Calculated properties

When tetragonal AISe (110) (8.8 Å thick film) is calculated with LAK, the ionization potential (IP) is 5.9 eV.
When alpha-tungstic oxide (100) in P4/ncc (10.7 Å thick film) is calculated with PBE, the ionization potential (IP) is 8.6 eV.
When a (11-20) thin film of magnesium telluride (thickness ≈ 9 Å) is calculated with LAK, the ionization potential (IP) is 6.2 eV.
When Li2TaNbO6 (11-20) in R-3 (10.3 Å thick film) is calculated with HSE06@PBE, the ionization potential (IP) is 8.2 eV.